First-principles data

Formula; Space group; Case; Theory; Remark; Result; experiment
ThTi2O6; C2/c; ε = +1% along [010], all other strain components zero; r²SCAN+rVV10; doubtful; hole mass (harmonic mean over directions) 2.313 m_e; -
PbSiS4; I-4; pressurized to 6 GPa; rev-vdW-DF2; doubtful: the gap is so narrow that the bands may be inverted; hole mass (harmonic mean over directions) 1.188 m_e; -
WMoS2Se2; P-6m2; uniaxial strain ∥ [1-100]: -0.75%; GFN1-xTB (tight binding); -; "hole mass (harmonic mean over directions) 1.064 m_e; energy relative to the unstrained cell 0.524 meV/atom; uniaxial stress, positive in tension -1.218 GPa"; -
ordered Sn0.5Ge0.5O; P4mm; -; rVV10; -; hole mass (harmonic mean over directions) 1.298 m_e; -
ordered Cs0.5K0.5Au; P4/mmm; -; r2SCAN meta-GGA; -; hole mass (harmonic mean over directions) 0.190 m_e; -
In2Ga3AsN4; P1; -; r2SCAN meta-GGA; -; hole mass (harmonic mean over directions) 0.174 m_e; -
NaAuC2N2; R-3; at 2.5 GPa; DFT (PBEsol); doubtful; hole mass (harmonic mean over directions) 0.173 m_e; -
Pb2ZrSnO6; Amm2; -; r2SCAN meta-GGA; -; hole mass (harmonic mean over directions) 0.663 m_e; -
cubic Li3Sb; -; biaxially strained by +1.2% in the (111) plane; DFT (PBE); -; "hole mass (harmonic mean over directions) 0.273 m_e; energy relative to the unstrained cell 1.265 meV/atom; mean in-plane stress, positive in tension 1.098 GPa"; -
ZnSn5O6; P4mm; -; PBE+D3(BJ); -; hole mass (harmonic mean over directions) 1.263 m_e; -
CuAlI4; -; 2D form, ε_biax = +0.5% in plane; GLLB-SC; -; hole mass (harmonic mean over directions) 0.700 m_e; -
Pb2HfSnO6; P4/mmm; -; DFT (PBE); -; hole mass (harmonic mean over directions) 1.683 m_e; -
hexagonal CdTe; -; -; DFT (PBE); -; hole mass (harmonic mean over directions) 0.167 m_e; CdTe (F-43m): hole mass 0.72 m_e
K3TeF; Pm-3m; -; DFT (PBE); -; hole mass (harmonic mean over directions) 0.682 m_e; -
W2Mo2Se5Te3; P3m1; sheared by +3.6% between the [11-20] and [1-100] axes; PBE+D3(BJ); doubtful: the gap is so narrow that the bands may be inverted; hole mass (harmonic mean over directions) 1.171 m_e; -
chalcopyrite CuAlS2; -; uniaxial strain ∥ [100]: +1.5%; DFT (PBE); -; "hole mass (harmonic mean over directions) 0.731 m_e; energy relative to the unstrained cell 0.765 meV/atom; uniaxial stress, positive in tension 0.915 GPa"; unstrained CuAlS2 (I-42d): hole mass 1.1 m_e (single crystal, heavy holes, topmost valence band V1, from exciton translation mass 1.0-1.3, exciton reflectivity analysis)
PbS; Cmcm; using the SnS cell parameters; DFT-LDA; doubtful; hole mass (harmonic mean over directions) 0.179 m_e; unstrained PbS (Fm-3m): hole mass 0.1 m_e
CdPbO2; P4mm; pressurized to 4.5 GPa; rev-vdW-DF2; -; hole mass (harmonic mean over directions) 0.423 m_e; -
Pb3Zr2TiO9; Amm2; biaxially strained by -3% in the (100) plane; DFT (PBE); doubtful; hole mass (harmonic mean over directions) 0.759 m_e; -
Na2Bi2S3Te; Cm; uniaxial strain ∥ [100]: +0.8%; DFT (PBE); -; "hole mass (harmonic mean over directions) 0.721 m_e; energy relative to the unstrained cell 0.146 meV/atom; uniaxial stress, positive in tension 0.305 GPa"; -
delafossite ScCuO2; R-3m; -; DFT (PBEsol); doubtful; hole mass (harmonic mean over directions) 0.901 m_e; -
Ga8Te2Se3S3; Cm; -; DFT-LDA; -; hole mass (harmonic mean over directions) 0.312 m_e; -
Sr2PbTiO6; I4/m; -; DFT (PBE); doubtful; hole mass (harmonic mean over directions) 2.306 m_e; -
Y4AsO4Cl; P2/m; +0.5% uniaxial strain along [010]; DFT (PBE); doubtful; hole mass (harmonic mean over directions) 0.724 m_e; -